{"compound": "1T-cobalt ditelluride", "system": "2D slab, 4 layers", "method": "LDA", "electronic density of states near the Fermi level (within about 0.2 eV) [states/eV per atom]": 0.571}
{"compound": "(10-10)-oriented NiAs-type PtPb surface", "system": "11.4 Å film", "method": "PBE", "electronic density of states near the Fermi level (within about 0.2 eV) [states/eV per atom]": 0.522}
{"compound": "(100)-oriented MnP-type nickel monosilicide surface", "system": "10.1 Å film", "method": "PBEsol", "electronic density of states near the Fermi level (within about 0.2 eV) [states/eV per atom]": 0.421}
{"compound": "Heusler FeCo2Ge", "space_group": "Fm-3m", "system": "(110) surface, 8.0 Å film", "method": "PBEsol", "electronic density of states near the Fermi level (within about 0.2 eV) [states/eV per atom]": 0.588, "spin polarization near the Fermi level [%]": -16.09, "maximum local spin moment [μB]": 2.884}
{"compound": "(100)-oriented C1 Si1 Ti2 surface", "space_group": "Pmn21, No. 31", "system": "7.5 Å film", "method": "PBEsol", "electronic density of states near the Fermi level (within about 0.2 eV) [states/eV per atom]": 0.477}
{"compound": "(11-20)-oriented C2 W1 Zr1 surface", "space_group": "P-6m2, No. 187", "system": "4.6 Å film", "method": "PBEsol", "electronic density of states near the Fermi level (within about 0.2 eV) [states/eV per atom]": 0.719}
{"compound": "(10-10)-oriented Hf1 Ni2 Sb1 surface", "space_group": "P63/mmc, No. 194", "system": "10.8 Å film", "method": "PBEsol", "electronic density of states near the Fermi level (within about 0.2 eV) [states/eV per atom]": 0.712}
{"compound": "B2 Nb1 Sc1", "space_group": "Pmn21, No. 31", "method": "PBE", "electronic density of states near the Fermi level (within about 0.2 eV) [states/eV per atom]": 0.593}
{"compound": "(0001)-oriented Al3 Lu1 surface", "space_group": "P63/mmc, No. 194", "system": "4.6 Å film", "method": "PBEsol", "remark": "doubtful", "electronic density of states near the Fermi level (within about 0.2 eV) [states/eV per atom]": 0.735}
{"compound": "(110)-oriented Al1 Co2 Nb1 surface", "space_group": "P4/mmm, No. 123", "system": "4.0 Å film", "method": "r2SCAN", "electronic density of states near the Fermi level (within about 0.2 eV) [states/eV per atom]": 0.972}
{"compound": "Au1 Zn1", "space_group": "P63/mmc, No. 194", "method": "RPBE", "electronic density of states near the Fermi level (within about 0.2 eV) [states/eV per atom]": 0.259, "Fermi velocity averaged over the Fermi surface [10⁵ m/s]": 10.58}
{"compound": "(0001)-oriented dhcp cobalt metal surface", "space_group": "P63/mmc, No. 194", "system": "13.9 Å film", "method": "LDA", "electronic density of states near the Fermi level (within about 0.2 eV) [states/eV per atom]": 0.929, "spin polarization near the Fermi level [%]": -55.43, "maximum local spin moment [μB]": 1.664}
{"compound": "(11-20)-oriented Mo1 Rh1 surface", "space_group": "P-6m2, No. 187", "system": "4.1 Å film", "method": "PBEsol", "electronic density of states near the Fermi level (within about 0.2 eV) [states/eV per atom]": 1.507}
{"compound": "YMnAl", "system": "(100) film, about 10 Å thick (on the ordered crystal's own axes), with As for the outermost Al", "method": "PBE", "electronic density of states near the Fermi level (within about 0.2 eV) [states/eV per atom]": 1.028, "spin polarization near the Fermi level [%]": -22.57, "maximum local spin moment [μB]": 2.922}
{"compound": "In3 La1", "space_group": "Pm-3m, No. 221", "method": "PBE+D3(BJ)", "electronic density of states near the Fermi level (within about 0.2 eV) [states/eV per atom]": 0.565}
{"compound": "(110)-oriented Co1 Fe2 Mn1 surface", "space_group": "P4mm, No. 99", "system": "3.9 Å film", "method": "r2SCAN", "electronic density of states near the Fermi level (within about 0.2 eV) [states/eV per atom]": 0.689, "spin polarization near the Fermi level [%]": -55.51, "maximum local spin moment [μB]": 3.689}